[r2SCAN] BaSr3Zr4O12 [Im-3m] (remark: doubtful: it includes the strain energy of another functional's geometry): mixing enthalpy with respect to Pm-3m BaZrO3 and Pm-3m SrZrO3 = 1.085 meV/atom